Simulation summary

HgBa₂Ca₂Zn₃O₈ (P4/mmm) (+0.8% uniaxial strain along [100]) was studied in r²SCAN, where its electronic density of states near the Fermi level (within about 0.4 eV) equals 0.120 states/eV per atom.
SbVS₄ (P6₃/mmc) was studied in vdW-DF-C09, where its electronic density of states near the Fermi level (within about 0.4 eV) equals 0.586 states/eV per atom, its spin polarisation near the Fermi level equals 37.58 % and its highest spin moment of any atom equals 1.024 μB.
CeYCo6B4 (P6/mmm) (-3% biaxial strain in the (0001) plane) was studied in r²SCAN, where its electronic density of states near the Fermi level (within about 0.4 eV) equals 0.504 states/eV per atom and its half-trace of the in-plane stress tensor (compression negative) equals -11.79 GPa.
Ti₃Ta₂Nb₃C₄ (P3m1) (+2.4% biaxial strain in the (0001) plane) was studied in vdW-DF2, where its electronic density of states near the Fermi level (within about 0.4 eV) equals 0.753 states/eV per atom.
W3Mo3Co7 (R3m) (on the lattice of Nb3Mo3Co7) was studied in r²SCAN, where its electronic density of states near the Fermi level (within about 0.4 eV) equals 1.037 states/eV per atom, its spin polarisation near the Fermi level equals -22.67 % and its highest spin moment of any atom equals 1.884 μB.
Mo3ReS4Se4 (Pm) (-1.2% biaxial strain in the (001) plane) was studied in GGA-PBE, where its electronic density of states near the Fermi level (within about 0.4 eV) equals 0.231 states/eV per atom.
Within GGA-PBEsol, Hf2Sb2TeSe (P21/m) (at 3 GPa) is found to have an electronic density of states near the Fermi level (within about 0.4 eV) of 0.450 states/eV per atom.
Within LDA, In₂B₄N₃Sb₃ (P3m1) is found to have an electronic density of states near the Fermi level (within about 0.4 eV) of 0.183 states/eV per atom.
Within GGA-PBEsol, HfZr2NbO8 (P-4m2) (-2% biaxial strain in the (110) plane) (remark: doubtful) is found to have an electronic density of states near the Fermi level (within about 0.4 eV) of 0.249 states/eV per atom.
Fe₃Co₄PtPd₄ (Pmm2) was studied in vdW-DF2, where its electronic density of states near the Fermi level (within about 0.4 eV) equals 0.789 states/eV per atom, its spin polarisation near the Fermi level equals -60.10 % and its highest spin moment of any atom equals 2.933 μB.
Y₅Ni₂Bi (I4/mcm) was studied in GGA-PBEsol (remark: doubtful: the average over energy may be far from the value at the Fermi level itself, and can even change the other way), where its electronic density of states near the Fermi level (within about 0.4 eV) equals 1.037 states/eV per atom.
NbRu3O8 (Cmmm) (at 6 GPa) was studied in GGA-PBEsol, where its electronic density of states near the Fermi level (within about 0.4 eV) equals 0.515 states/eV per atom.